First-principles data

Compound & Symmetry & Case & Theory & Remark & Result \\
\hline
InTaCl8 & P2 & - & LAK & doubtful: it includes the strain energy of another functional's geometry & energy of formation -1.56 eV per atom \\
Mn$_{2}$OS & R$\bar{3}$m & no spin & DFT (LDA) & - & volume 9.2 Å³ per atom \\
Ag$_{2}$PdO$_{2}$ & Immm & at 2 GPa & DFT-PBE & - & lowest optical phonon at the zone centre (negative if imaginary) 30.13 cm⁻¹ \\
W3Mo & P2/m & -2.4% biaxial strain in the (100) plane & PET-OMAD-S (machine-learned potential) & - & energy relative to the unstrained cell 25.64 meV/atom; mean in-plane stress, positive in tension -11.13 GPa \\
In$_{3}$As$_{2}$Sb & I$\bar{4}$m2 & - & PET-OMAD-S (machine-learned potential) & - & shear modulus (Hill average) 21.81 GPa; Young's modulus (Hill average) 56.83 GPa; elastic constant C11 82.70 GPa; elastic constant C12 22.99 GPa; elastic constant C13 38.83 GPa; elastic constant C33 65.67 GPa \\
Sr3MgNb2O9 & P-3m1 & +0.5% uniaxial strain along [11-20] & SevenNet-l3i5 (machine-learned potential) & - & energy relative to the unstrained cell 0.183 meV/atom; uniaxial stress, positive in tension 0.882 GPa \\
NaFeTlO$_{3}$ & Fddd & - & PBE+U & - & net moment 0.00 μB per atom \\
TiReS$_{2}$Te$_{2}$ & P$\bar{6}$m2 & - & PBE+D3(BJ) & - & theoretical band gap 0.00 eV \\
ordered Ga$_{0.75}$Al$_{0.25}$Sb$_{0.5}$As$_{0.5}$ & P$\bar{4}$m2 & - & SevenNet-l3i5 (machine-learned potential) & - & energy of formation -0.23 eV per atom \\
TiRhCoAl & P4mm & - & MACE-MPA-0 (machine-learned potential) & - & shear modulus (Hill average) 76.79 GPa; Young's modulus (Hill average) 203.0 GPa; elastic constant C11 256.7 GPa; elastic constant C12 170.8 GPa; elastic constant C13 143.3 GPa; elastic constant C33 281.2 GPa \\
ZnSiN$_{2}$ & P3m1 & - & DFT-PBEsol & - & elastic Debye temperature 671.4 K \\
BaPbTi$_{2}$O$_{6}$ & Cm & - & DFT-PBEsol & doubtful: it relaxed to a cell whose proportions differ from the given one's by over 8% & energy of formation -2.80 eV per atom \\
LiAu$_{2}$ & P$\bar{3}$m1 & - & PBE+D3(BJ) & - & volume 15.7 Å³ per atom \\
Ta$_{5}$TiC$_{6}$ & Cmmm & +1.5% uniaxial strain along [100] & DFT-PBEsol & - & energy relative to the unstrained cell 4.760 meV/atom; uniaxial stress, positive in tension 9.505 GPa \\
BaMg$_{2}$Bi$_{2}$ & P$\bar{3}$m1 & - & DFT (LDA) & - & energy of formation -0.70 eV per atom \\
Sn$_{2}$GePb & P$\bar{4}$m2 & - & DFT-PBEsol & - & volume 33.1 Å³ per atom \\